Crystal, Space group, System, Theory, Remark, Result
monoclinic Be2Ge2AsP3, "C2, monoclinic", conduction electrons, HSE06 + spin-orbit coupling, -, maximum power factor divided by relaxation time at 300 K 7.1 ×10¹⁰ W/(m K² s); maximum power factor divided by relaxation time at 600 K 28 ×10¹⁰ W/(m K² s); maximum power factor divided by relaxation time at 900 K 60 ×10¹⁰ W/(m K² s)
monoclinic SnHgCu2Te2S2, "C2, monoclinic", conduction electrons, r²SCAN + spin-orbit coupling, "The undoped crystal's own electrons and holes change the coefficient by 10 μV/K or more up to 10¹⁸ per cm³ at 300 K, up to 10¹⁹ at 600 K and up to 10²⁰ at 900 K, and the second set's often at heavier doping and lower temperature too. Those values hang on the gap, and on giving electrons and holes the same relaxation time. r2SCAN usually makes a gap too narrow. HSE06 gives these bands a gap of 0.51 eV", maximum power factor divided by relaxation time at 300 K 3.6 ×10¹⁰ W/(m K² s); maximum power factor divided by relaxation time at 600 K 12 ×10¹⁰ W/(m K² s); maximum power factor divided by relaxation time at 900 K 22 ×10¹⁰ W/(m K² s)
monoclinic C9H9Br2CuN2, "C2/m, monoclinic", conduction electrons, r²SCAN + spin-orbit coupling, "The undoped crystal's own electrons and holes change the coefficient by 10 μV/K or more up to 10¹⁹ per cm³ at 300 K, up to 10²⁰ at 600 K and up to 10²¹ at 900 K, and the second set's often at heavier doping and lower temperature too. Those values hang on the gap, and on giving electrons and holes the same relaxation time. r2SCAN usually makes a gap too narrow. HSE06 gives these bands a gap of 1.19 eV", maximum power factor divided by relaxation time at 300 K 6.2 ×10¹⁰ W/(m K² s); maximum power factor divided by relaxation time at 600 K 6.7 ×10¹⁰ W/(m K² s); maximum power factor divided by relaxation time at 900 K 6.0 ×10¹⁰ W/(m K² s)
normal spinel TiMg2O4, "Fd-3m, cubic", p-type transport, HSE06 + spin-orbit coupling, -, maximum power factor divided by relaxation time at 300 K 48 ×10¹⁰ W/(m K² s); maximum power factor divided by relaxation time at 600 K 55 ×10¹⁰ W/(m K² s); maximum power factor divided by relaxation time at 900 K 53 ×10¹⁰ W/(m K² s)
orthorhombic BaSi2O5, "Pnma, orthorhombic", conduction electrons, r²SCAN + spin-orbit coupling, -, maximum power factor divided by relaxation time at 300 K 2.8 ×10¹⁰ W/(m K² s); maximum power factor divided by relaxation time at 600 K 8.1 ×10¹⁰ W/(m K² s); maximum power factor divided by relaxation time at 900 K 14 ×10¹⁰ W/(m K² s)
orthorhombic Ga5P3Se3, "Pmm2, orthorhombic", conduction electrons, HSE06 + spin-orbit coupling, -, maximum power factor divided by relaxation time at 300 K with a Seebeck coefficient magnitude of at least 100 μV/K 3.0 ×10¹⁰ W/(m K² s); maximum power factor divided by relaxation time at 600 K with a Seebeck coefficient magnitude of at least 100 μV/K 42 ×10¹⁰ W/(m K² s)
hexagonal AlGaTe2, "P-6m2, hexagonal", conduction electrons, r²SCAN + spin-orbit coupling, "The undoped crystal's own electrons and holes change the coefficient by 10 μV/K or more up to 10¹⁸ per cm³ at 900 K, and the second set's often at heavier doping and lower temperature too. Those values hang on the gap, and on giving electrons and holes the same relaxation time. r2SCAN usually makes a gap too narrow. HSE06 gives these bands a gap of 1.10 eV", maximum power factor divided by relaxation time at 300 K 10 ×10¹⁰ W/(m K² s); maximum power factor divided by relaxation time at 600 K 22 ×10¹⁰ W/(m K² s); maximum power factor divided by relaxation time at 900 K 38 ×10¹⁰ W/(m K² s)
tetragonal AlHg2CuSe4, "I-4, tetragonal", conduction electrons, r²SCAN + spin-orbit coupling, "The undoped crystal's own electrons and holes change the coefficient by 10 μV/K or more up to 10¹⁸ per cm³ at 600 K and up to 10¹⁹ at 900 K, and the second set's often at heavier doping and lower temperature too. Those values hang on the gap, and on giving electrons and holes the same relaxation time. r2SCAN usually makes a gap too narrow. HSE06 gives these bands a gap of 0.82 eV", maximum power factor divided by relaxation time at 600 K with a Seebeck coefficient magnitude of at least 100 μV/K 2.1 ×10¹⁰ W/(m K² s); maximum power factor divided by relaxation time at 900 K with a Seebeck coefficient magnitude of at least 100 μV/K 4.1 ×10¹⁰ W/(m K² s)
Cs7Au5O2, Immm, holes, r²SCAN + spin-orbit coupling, "The undoped crystal's own electrons and holes change the coefficient by 10 μV/K or more up to 10¹⁹ per cm³ at 900 K, and the second set's often at heavier doping and lower temperature too. Those values, of which some even have their sign reversed, hang on the gap, and on giving electrons and holes the same relaxation time. r2SCAN usually makes a gap too narrow. HSE06 gives these bands a gap of 1.71 eV", maximum power factor divided by relaxation time at 300 K 5.1 ×10¹⁰ W/(m K² s); maximum power factor divided by relaxation time at 600 K 5.5 ×10¹⁰ W/(m K² s); maximum power factor divided by relaxation time at 900 K 5.0 ×10¹⁰ W/(m K² s)
monoclinic ScYO2Te, "P21/m, monoclinic", p-type transport, r²SCAN + spin-orbit coupling, -, maximum power factor divided by relaxation time at 300 K 9.5 ×10¹⁰ W/(m K² s); maximum power factor divided by relaxation time at 600 K 23 ×10¹⁰ W/(m K² s); maximum power factor divided by relaxation time at 900 K 33 ×10¹⁰ W/(m K² s)
ZnWO4, P21/c, holes, r²SCAN + spin-orbit coupling, "The undoped crystal's own electrons and holes change the coefficient by 10 μV/K or more up to 10¹⁸ per cm³ at 900 K, and the second set's often at heavier doping and lower temperature too. Those values hang on the gap, and on giving electrons and holes the same relaxation time. r2SCAN usually makes a gap too narrow. HSE06 gives these bands a gap of 2.03 eV", maximum power factor divided by relaxation time at 300 K 9.1 ×10¹⁰ W/(m K² s); maximum power factor divided by relaxation time at 600 K 25 ×10¹⁰ W/(m K² s); maximum power factor divided by relaxation time at 900 K 40 ×10¹⁰ W/(m K² s)
α-Na2S2, "P-62m, hexagonal", p-type transport, r²SCAN + spin-orbit coupling, "The undoped crystal's own electrons and holes change the coefficient by 10 μV/K or more up to 10¹⁸ per cm³ at 900 K, and the second set's often at heavier doping and lower temperature too. Those values hang on the gap, and on giving electrons and holes the same relaxation time. r2SCAN usually makes a gap too narrow. HSE06 gives these bands a gap of 1.89 eV", maximum power factor divided by relaxation time at 300 K 11 ×10¹⁰ W/(m K² s); maximum power factor divided by relaxation time at 600 K 33 ×10¹⁰ W/(m K² s); maximum power factor divided by relaxation time at 900 K 54 ×10¹⁰ W/(m K² s)
CaLa2O4, Pnma, holes, r²SCAN + spin-orbit coupling, -, maximum power factor divided by relaxation time at 300 K 7.6 ×10¹⁰ W/(m K² s); maximum power factor divided by relaxation time at 600 K 11 ×10¹⁰ W/(m K² s); maximum power factor divided by relaxation time at 900 K 14 ×10¹⁰ W/(m K² s)
monoclinic Sb2AsSe2, "C2/m, monoclinic", p-type transport, r²SCAN + spin-orbit coupling, "The undoped crystal's own electrons and holes change the coefficient by 10 μV/K or more up to 10¹⁹ per cm³ at 300 K, up to 10¹⁹ at 600 K and up to 10²⁰ at 900 K, and the second set's often at heavier doping and lower temperature too. Those values, of which some even have their sign reversed, hang on the gap, and on giving electrons and holes the same relaxation time. r2SCAN usually makes a gap too narrow. HSE06 gives these bands a gap of 0.29 eV", maximum power factor divided by relaxation time at 300 K 6.1 ×10¹⁰ W/(m K² s); maximum power factor divided by relaxation time at 600 K 17 ×10¹⁰ W/(m K² s); maximum power factor divided by relaxation time at 900 K 30 ×10¹⁰ W/(m K² s)
rhombohedral ZnBa2TeO6, "R-3m, rhombohedral", p-type transport, HSE06 + spin-orbit coupling, -, maximum power factor divided by relaxation time at 300 K 22 ×10¹⁰ W/(m K² s); maximum power factor divided by relaxation time at 600 K 27 ×10¹⁰ W/(m K² s); maximum power factor divided by relaxation time at 900 K 28 ×10¹⁰ W/(m K² s)
BaSr5S6, C2/m, electrons, HSE06 + spin-orbit coupling, -, maximum power factor divided by relaxation time at 300 K 10 ×10¹⁰ W/(m K² s); maximum power factor divided by relaxation time at 600 K 28 ×10¹⁰ W/(m K² s); maximum power factor divided by relaxation time at 900 K 48 ×10¹⁰ W/(m K² s)